| Crystal | Symmetry | Case | Method | Remark | Specific surface energy [J/m²] |
|---|---|---|---|---|---|
| (0 0 1) Zn$_{16}$Ca$_7$GeSb$_{16}$ surface | C2/m, No. 12 | - | r²SCAN | - | 0.33 |
| (0 1 0) Ba$_{12}$Sr$_4$Ca$_7$Mo$_8$O$_{48}$B surface | P1, No. 1 | - | r²SCAN | perhaps lowered by a distortion | 1.01 |
| (11$\bar{2}$1) Al$_2$GaN$_3$ surface | P3m1, No. 156 | - | r²SCAN | may be polar | 2.66 |
| (3$\bar{2}$$\bar{1}$2) W$_6$ZnO$_{12}$ surface | R$\bar{3}$, No. 148 | - | r²SCAN | - | 1.46 |
| (1 0 $\bar{1}$) Ag$_5$Hg$_2$In$_5$S$_{12}$O$_{48}$ surface | P2/m, No. 10 | - | r²SCAN | - | 0.41 |
| (1 $\bar{1}$ 0) C$_{12}$As$_4$N$_{12}$F$_{31}$I surface | P1, No. 1 | - | r²SCAN+rVV10 | - | 0.13 |
| (1 $\bar{3}$ 2) Li$_3$SiSe$_4$ surface | P$\bar{1}$, No. 2 | - | r²SCAN+rVV10 | perhaps lowered by a distortion | 0.28 |
| (1 2 1) Sn$_3$GaPd$_2$ surface | Pcca, No. 54 | - | r²SCAN | - | 0.75 |
| (1 3 $\bar{1}$) FeCu$_2$S$_3$ surface | Cc, No. 9 | - | r²SCAN | - | 0.55 |
| RhRu15GdGe15(11-20) surface | R3 | - | r²SCAN | - | 1.56 |
| (1 0 0) V$_3$Sc$_2$Ag$_3$O$_{12}$ surface | Ia$\bar{3}$d, No. 230 | - | r²SCAN | may be polar | 0.99 |
| (3 1 0) Al$_{12}$Cd$_4$Mg$_{13}$ surface | I$\bar{4}$3m, No. 217 | - | r²SCAN | - | 0.76 |
| (1 0 2) Be$_8$RuGe$_7$P$_{16}$ surface | P$\bar{4}$, No. 81 | - | r²SCAN | - | 1.23 |
| (01$\bar{1}$6) TaAl$_2$CuN$_4$ surface | P$\bar{3}$m1, No. 164 | - | r²SCAN | - | 2.05 |
| (2 1 0) Ta$_4$Al$_4$NdSr$_7$O$_{24}$ surface | P$\bar{4}$3m, No. 215 | - | r²SCAN | - | 1.54 |
| (0001) Zr$_9$SiTe$_{15}$ surface | P3m1, No. 156 | - | r²SCAN | - | 0.06 |
| (1 1 1) IrTiSi surface | F$\bar{4}$3m, No. 216 | - | r²SCAN | - | 1.63 |
| (0 0 1) RuCoSbTe$_3$ surface | P2$_1$, No. 4 | treated as non-magnetic | r²SCAN+rVV10 | - | 0.92 |
| (1 1 1) WZr$_{15}$O$_9$N$_{16}$ surface | P1, No. 1 | - | r²SCAN | may be polar | 1.40 |
| (0 0 1) Sc$_2$BaO surface | Pm, No. 6 | - | r²SCAN | - | 0.30 |
| Sn7Nb12O44 | P-1 | (10-1) surface | r²SCAN | - | 1.20 |
| BiS2 | Cmc21 | (131) surface | r²SCAN+rVV10 | - | 0.49 |
| (0 0 1) HfLi$_2$Te$_3$ surface | C2/m, No. 12 | - | r²SCAN+rVV10 | - | 0.39 |
| (0 1 0) Zr$_4$Ge$_5$As surface | Cmcm, No. 63 | - | r²SCAN | - | 0.78 |
| (0 1 0) ordered In$_{0.75}$Ga$_{0.25}$N surface | Cm, No. 8 | - | r²SCAN+rVV10 | - | 1.68 |
| (0001) ordered Hg$_2$TiTe$_{1.5}$S$_{0.5}$ surface | P$\bar{3}$m1, No. 164 | - | r²SCAN | - | 0.05 |
| (01$\bar{1}$1) Cu$_3$LaAs$_2$ surface | P$\bar{3}$m1, No. 164 | - | r²SCAN | - | 0.68 |
| (3 1 0) Sc$_4$P$_3$ surface | I$\bar{4}$3d, No. 220 | - | r²SCAN | - | 1.35 |
| (1 1 0) PdK$_2$Sb$_2$ surface | Cmcm, No. 63 | - | r²SCAN+rVV10 | - | 0.35 |
| (0 0 1) BaSb$_3$ surface | C2/m, No. 12 | - | r²SCAN+rVV10 | - | 0.45 |
| TbCuAuAs2 | P3m1 | (01-11) surface | r²SCAN | - | 0.48 |
| sodium monogermanide (NaGe) | I4$_1$/a, No. 88 | (1 0 0) face | r²SCAN | - | 0.32 |